As(NMe2)3 adsorbed on α-cristobalite SiO2(101) with 4.9 single silanols per nm², coverage 0.61 per nm², intact; r2SCAN+rVV10 (remark: this method missed its lab check); binding energy to the surface (negative if bound) -0.99 eV
adsorbed C2F4 on hydroxylated alpha-Al2O3(0001), 15.3 bridging OH/nm², non-dissociative adsorption, θ = 0.73 nm⁻²; rev-vdW-DF2//r2SCAN+rVV10 (remark: not checked against measurements); binding energy to the surface (negative if bound) -0.37 eV
SiMe3Cl adsorbed on Si(111), with one Cl on each top Si atom, non-dissociative adsorption, θ = 0.87 nm⁻²; HSE06-D3//r2SCAN+rVV10 (remark: not checked against measurements); binding energy to the surface (negative if bound) -0.37 eV
COS/hydroxylated m-ZrO2(-111), bridging OH density 4.5 nm⁻², non-dissociative adsorption, θ = 0.75 nm⁻²; HSE06-D3//r2SCAN+rVV10 (remark: not checked against measurements; a bond of the surface opens); binding energy to the surface (negative if bound) -1.51 eV
SiH2(NHtBu)2 adsorbed on bare Mo(110), coverage 0.65 per nm², intact; r2SCAN+rVV10 (remark: this method missed its lab check; at best metastable, as a reacted form is lower in r2SCAN+rVV10); binding energy to the surface (negative if bound) -3.77 eV
CH3F adsorbed on hydroxylated monoclinic HfO2(-111), with 2.3 terminal OH and 2.3 bridging OH per nm², coverage 0.76 per nm², intact; r2SCAN+rVV10 (remark: not checked against measurements); binding energy to the surface (negative if bound) -0.81 eV
H2 on Ru(10-15) at an initial Cp coverage of 2.4 nm⁻², periodic surface cell of 1.69 square nanometres; rev-vdW-DF2 (remark: this method missed its lab check on clean surfaces; the search may have missed a lower arrangement of the layer); ΔE_ads (negative for stable adsorption) -0.53 eV
trisilylamine adsorbed on bare C54-TiSi2(001), non-dissociative adsorption, θ = 0.64 nm⁻²; rev-vdW-DF2 (remark: not checked against measurements; the thin slab distorts; the surface is metastable, as it has a lower form; at best metastable, as a reacted form is lower in r2SCAN+rVV10; a bond of the surface opens); binding energy to the surface (negative if bound) -1.64 eV
TaCl5 on clean Ge(100)-p(2×2) with buckled dimers, non-dissociative adsorption, θ = 0.78 nm⁻²; r2SCAN+rVV10 (remark: this method missed its lab check); binding energy to the surface (negative if bound) -1.77 eV